Formula & System & Theory & Remark & min. harmonic freq. in the band [cm⁻¹] & ν̃_harm of the band's highest-wavenumber component [cm⁻¹] & Harmonic frequency (E ⊥ surface) [cm⁻¹] & ω_harm (E ∥ surface) [cm⁻¹] \\
\hline
α-cristobalite SiO2(101) with 4.9 OCH3 per nm² & band of the O-C stretch of CH3 bonded to O (mixed with the Si-O stretch of O bonded to C and Si; 8 modes per cell), 1.6 nm² cell & r²SCAN+rVV10 & such values missed their lab check in r2SCAN+rVV10 & 1107 & 1139 & 1139 & 1131 \\